Calculated properties

formula; system; functional; remark; ionization potential change ΔI compared with the bare slab (bulk valence band top to vacuum level, both faces averaged) [eV]
a free-standing (101) film of 8 cation layers cut from polar orthorhombic (Pca21) ZrO2; polar axis c, with 1 × (O replaced by N on the positive face and H⁺ added on the negative face) per 37 Å² cell; HSE06 on r²SCAN+rVV10 geometries; "not checked against measurements; the bare film is only metastable; sensitive to the arrangement of H"; -0.57
isolated slab with 5 metal-atom layers built from bulk P21/c Hf0.5Zr0.5O2 in the (-111) orientation; Hf and Zr alternating plane by plane, 4 surface O swapped for 2 F apiece on each side of a cell of area 44 Å²; one-shot HSE06 on r²SCAN+rVV10 orbitals and geometries; not checked against measurements; 2.38